First-principles data

| formula | symmetry | system | functional | remark | result |
|---|---|---|---|---|---|
| Sn2GeTa4O13 | P1, No. 1 | - | DFT (PBEsol) | - | magnetization M 0.00 μ_B/atom |
| AgTiO(AsO4) | Pna21, No. 33 | - | HSE06 hybrid DFT | - | calculated band gap 4.04 eV |
| Mg2Ge3O8 | C2/m | temperature: 300 | r2SCAN meta-GGA | - | phonon thermal conductivity κph in the direction where it is highest, from the Boltzmann equation with r2SCAN at 300 K 24.53 W/(m·K); mean κ_lat at 300 K with no phonon–isotope scattering (r2SCAN phonon BTE) 19.52 W/(m·K); τ_4ph⁻¹/τ_tot⁻¹ for heat-carrying modes (r2SCAN-BTE, T = 300 K) 3.0 %; phonon mean free path at which the normalized cumulative κL reaches 0.5 (BTE with r2SCAN, T = 300 K) 83.3 nm; aa component of the lattice thermal conductivity tensor at 300 K (BTE with r2SCAN force constants) 14.41 W/(m·K); BTE-calculated b-direction phonon thermal conductivity κph at 300 K in r2SCAN 18.52 W/(m·K) |
| LaGa(BO3)2 | R-3, No. 148 | - | HSE06 hybrid DFT | - | calculated band gap 6.75 eV |
| Tl5VO5 | P21, No. 4 | - | HSE06 hybrid DFT | - | calculated smallest valence-to-conduction band separation at the same k-point 2.42 eV |
| MgGa4Al3 | P4/mmm, No. 123 | - | r2SCAN meta-GGA | - | formation energy 0.04 eV/atom |
| LaRhPdSn2 | P21/m | (012) surface | r2SCAN meta-GGA | perhaps lowered by a distortion | specific surface energy 1.11 J m⁻² |
| NiCr(BO3)2 | R-3, No. 148 | - | r2SCAN+U | - | magnetization M 0.00 μ_B/atom |